Calculated properties

crystal	case	functional	remark	result
amorphous HfO2 with 6.7 OH per nm²	reaction O-[C4H12NSi]* + HfCp(OMe)3 → O-Hf(C5H5)(OMe)2* + [C4H12NSi]OMe (HfCp(OMe)3 = (cyclopentadienyl)trimethoxohafnium) at a full inhibitor layer of bis(dimethylamino)dimethylsilane (bound by SiMe2(NMe2)2 + H* → SiC4H12N* + C2H7N; 1.7 per nm²), 1.19 nm² cell, gas at 10 Pa	transition-state theory on r2SCAN+rVV10	not checked against measurements; a higher saddle may lie on the way; no saddle was found; one patch of a glass that a learned potential made; the products lie above the transition state; with estimated vibrations	log10(net TOF / s⁻¹) at 150 °C, without competing reactions -6.0; log10(net TOF / s⁻¹) at 250 °C, without competing reactions -6.0; log10(net TOF / s⁻¹) at 350 °C, without competing reactions -6.0
Si(100)-(2×1), with one NH2 and one H on each dimer, and every NH2 on the same side of the row	reaction N-H* + Ru(dmbd)(CO)3 → N-Ru(CO)3(dmbd·H)* (Ru(dmbd)(CO)3 = tricarbonyl(2,3-dimethylbutadiene)ruthenium), 1.18 nm² cell	optB88-vdW//r2SCAN+rVV10	not checked against measurements	E(adsorbed products) − E(separated reactants) 0.32 eV
a-WO3 surface (4.1 OH nm⁻²) representing the native oxide of tungsten	reaction O-H* + MoCl5 → O-MoCl4* + HCl at a full inhibitor layer of ethanol (bound by EtOH + OH* → C2H5O* + H2O; 3.4 per nm²), less one molecule per cell,, supercell area of 1.46 nm²	r2SCAN+rVV10	not checked against measurements; one patch of a glass that a learned potential made	overall reaction energy, separated reactants to separated products 0.70 eV
bare Ru(0001) slab	reaction C3H7O* + H2 → iPrOH + H* at a full inhibitor layer of isopropanol (bound by iPrOH → C3H7O* + ½ H2; 3.8 per nm²), at a gas pressure of 10 Pa, in a 1.57 nm² simulation cell	transition-state theory on optB88-vdW//r2SCAN+rVV10	r2SCAN+rVV10 missed its lab check on layers' densities and losses	EA (Arrhenius) for volatile product desorption at 250 °C 0.65 eV; log10 of the rate coefficient for desorption of the gaseous product in s⁻¹ at 250 °C 10.7
bare Mo(110)	MoF6 adsorbed on a full inhibitor layer of ethanol (bound by EtOH → C2H5O* + ½ H2; 5.9 per nm²), 1.54 nm² cell	r2SCAN+rVV10	not checked against measurements; the adsorbed precursor is ionized, so this holds only at about one per cell	molecular E_ads, negative for exothermic adsorption -2.45 eV
bare W(110)	(cyclopentadienyl)tris(dimethylamido)hafnium adsorbed on a full inhibitor layer of (dimethylamino)dimethyl(octyl)silane (bound by SiMe2(nOct)(NMe2) → SiC11H26N* + CH3*; 1.3 per nm²), less one molecule per cell,, 1.48 nm² cell, gas at 10 Pa	transition-state theory on optB88-vdW//r2SCAN+rVV10	not checked against measurements; the inhibitors move aside, over an unknown barrier; with estimated vibrations	log10 of the equilibrium fractional coverage of the molecular (non-dissociated) precursor state at 250 °C, ignoring its reactions -1.0
wurtzite CoO(0001) with 5.7 bridging OH per nm² (a model of cobalt's native oxide), carrying the product of MoOF4 → MoOF3* + F*	reaction MoOF3* + H2 → MoHF3(OH)*, supercell area of 1.40 nm²	rev-vdW-DF2//r2SCAN+rVV10	not checked against measurements; the precursor's own reaction is doubtful; this method nearly closes the oxide's gap	Ea from the adsorbed state 1.60 eV; ETS − E(separated reactants) 1.51 eV; E(adsorbed products) − E(separated reactants) 0.91 eV
pristine NiAl(110)	(cyclopentadienyl)tris(dimethylamido)hafnium adsorbed, supercell area of 0.92 nm²	transition-state theory on rev-vdW-DF2//r2SCAN+rVV10	not checked against measurements; crowded by its periodic images	Arrhenius activation energy for molecular desorption (250 °C) 1.09 eV; log10 k_des (k_des in s⁻¹) for desorption of the intact molecule at 150 °C 10.2; log10 k_des (k_des in s⁻¹) for desorption of the intact molecule at 250 °C 12.7
amorphous Al2O3 with 7.2 OH per nm²	reaction [C6H5N]H* + ZnEt2 → [C6H5N]ZnEt* + C2H6 (ZnEt2 = diethylzinc) at a full inhibitor layer of aniline (bound by aniline + OH* → C6H6N* + H2O; 4.5 per nm²), less one molecule per cell,, 1.11 nm² cell, gas at 10 Pa	transition-state theory on rev-vdW-DF2//r2SCAN+rVV10	not checked against measurements; an unconfirmed saddle; crowded by its periodic images; one patch of a glass that a learned potential made; the separated products may be too high; the slab has a lower form; with estimated vibrations	log10(net TOF / s⁻¹) at 150 °C, without competing reactions -14.3; log10(net TOF / s⁻¹) at 250 °C, without competing reactions -12.0; log10(net TOF / s⁻¹) at 350 °C, without competing reactions -10.4
model SiOCH: methylated a-SiO2, 2.8 Si-CH3 nm⁻², 1.4 OH nm⁻²	reaction Ru(acac)2(CO)2 → Ru(acac)2(CO)* + CO (Ru(acac)2(CO)2 = bis(acetylacetonato)dicarbonylruthenium) at a full inhibitor layer of acetic acid (bound by AcOH + OH* → C2H3O2* + H2O; 0.7 per nm²), at a gas pressure of 10 Pa, in a 1.45 nm² simulation cell	transition-state theory on HSE06-D3(BJ)//r2SCAN+rVV10	not checked against measurements; crowded by its periodic images; one patch of a glass that a learned potential made; the slab may have a lower form; with estimated vibrations	log10(k/s⁻¹) from the adsorbed state at 250 °C -7.2
bare Cu(111)	reaction [C4H9S]* + Ru(dmpd)2 → dmpd* + [C4H9S]Ru(dmpd) (Ru(dmpd)2 = bis(2,4-dimethylpentadienyl)ruthenium) at a full inhibitor layer of butanethiol (bound by BuSH → C4H9S* + ½ H2; 6.1 per nm²), 1.48 nm² cell, gas at 10 Pa	transition-state theory on r2SCAN+rVV10	not checked against measurements; a surface atom is drawn up, over an unknown barrier; an inhibitor lifts off the surface, over an unknown barrier; from a constrained structure, not a true saddle; includes a rearrangement of the surface; the final products' energy is unknown; with estimated vibrations	log10(net TOF / s⁻¹) at 150 °C, without competing reactions -47.3; log10(net TOF / s⁻¹) at 250 °C, without competing reactions -38.4; log10(net TOF / s⁻¹) at 350 °C, without competing reactions -32.3
bare TiN(100)	reaction Mo(CO)6 → Mo(CO)5* + CO* at a full inhibitor layer of butylphosphonic acid (bound by BuPO3H2 → PC4H10O3* + ½ H2; 5.6 per nm²), less one molecule per cell,, 1.78 nm² cell, gas at 10 Pa	transition-state theory on optB88-vdW//r2SCAN+rVV10	not checked against measurements; a surface atom is drawn up, over an unknown barrier; from a constrained structure, not a true saddle; its electronic state is in doubt; with estimated vibrations	log10(k/s⁻¹) from the adsorbed state at 250 °C -47.0
bare Co(0001) slab	reaction Hf(NMe2)4 → Hf(NMe2)3* + NMe2* (Hf(NMe2)4 = tetrakis(dimethylamido)hafnium) at a full inhibitor layer of aniline (bound by aniline → C6H6N* + ½ H2; 2.0 per nm²), less one molecule per cell,, at a gas pressure of 10 Pa, in a 1.47 nm² simulation cell	transition-state theory on optB88-vdW//r2SCAN+rVV10	not checked against measurements; from a constrained structure, not a true saddle; the top may be a constrained point on the way into the layer; with estimated vibrations	log10(k/s⁻¹) from the adsorbed state at 250 °C 10.5; lg(k_rev/s⁻¹), T = 250 °C 8.9
bare Ir(111) slab	reaction C4H9S* → C4H8 + SH* at a full inhibitor layer of butanethiol (bound by BuSH → C4H9S* + ½ H2; 5.7 per nm²), supercell area of 1.59 nm²	RPBE//r2SCAN+rVV10	r2SCAN+rVV10 missed its lab check on layers' densities and losses	reaction energy to the adsorbed products 0.40 eV; overall reaction energy to the desorbed, non-interacting products -0.17 eV; product desorption energy -0.57 eV
bare cubic TaN(100), distorted	HfCl4 adsorbed on a full inhibitor layer of pyridine (bound by pyridine → C5H4N* + ½ H2; 5.2 per nm²), 1.54 nm² cell, gas at 10 Pa	transition-state theory on optB88-vdW//r2SCAN+rVV10	not checked against measurements; its electronic state is in doubt; the ideal slab's distortion is peculiar to this cell; the reference layer relaxed to a lower form; with estimated vibrations	log10 of the equilibrium fractional coverage of the molecular (non-dissociated) precursor state at 250 °C, ignoring its reactions -8.7
hydroxylated hexagonal La2O3(0001) slab with a surface OH concentration of 10.0 nm⁻²	reaction [C6H6N]* + HfCl4 → Cl* + [C6H6N]HfCl3 at a full inhibitor layer of aniline (bound by aniline + OH* → C6H6N* + H2O; 3.3 per nm²), at a gas pressure of 10 Pa, in a 1.20 nm² simulation cell	transition-state theory on optB88-vdW//r2SCAN+rVV10	not checked against measurements; from a constrained structure, not a true saddle; in the adsorbed product the ligand only bridges to the surface; other bonds change too; the constraint may raise the top; the products lie above the transition state; the slab has a lower form; the surface has many forms, and lower ones may exist; with estimated vibrations	lg(k_rev/s⁻¹), T = 250 °C 4.5
bare RuO2(110)	HfCl4 adsorbed on a full inhibitor layer of aniline (bound by aniline → C6H6N* + H*; 1.7 per nm²), 1.18 nm² cell	rev-vdW-DF2//r2SCAN+rVV10	not checked against measurements; its electronic state is in doubt; r2SCAN+rVV10's magnetism here may be an artefact	molecular E_ads, negative for exothermic adsorption -2.55 eV
amorphous MoO3 with 4.1 OH per nm² (a model of molybdenum's native oxide), carrying the product of Mo(cht)(CO)3 → Mo(cht)(CO)2* + CO	reaction Mo(cht)(CO)2* + H2 → MoH(cht)(CO)2* + H* (with that H on an atom that held the fragment), 1.46 nm² cell, gas at 10 Pa	transition-state theory on r2SCAN+rVV10	not checked against measurements; a higher saddle may lie on the way; a lower path may exist; a spin crossing wasn't calculated; one patch of a glass that a learned potential made; the adsorbed and transition states count from slightly different forms of the surface; the precursor's own reaction is doubtful; the reference surface relaxed to a lower form; the surface rearranged as it relaxed; with estimated vibrations	log10 of the frequency factor for reaction of the adsorbed molecule in s⁻¹ at 250 °C 11.8; log10(k/s⁻¹) from the adsorbed state at 250 °C -6.6
amorphous Si3N4 with 4.3 F and 4.3 NH per nm²	reaction N-H* + Ru(PhEt)(Et-chd) → N-Ru(PhEt)(Et-chd·H)* (Ru(PhEt)(Et-chd) = (1-ethyl-1,4-cyclohexadiene)(ethylbenzene)ruthenium), 1.16 nm² cell	rev-vdW-DF2//r2SCAN+rVV10	r2SCAN+rVV10 missed its lab check on barriers; a lower path may exist; its edge-sharing tetrahedra may be unusually reactive; one patch of a glass that a learned potential made; the saddle may be that of another motion; the slab has a lower form	ETS − E(separated reactants) 0.79 eV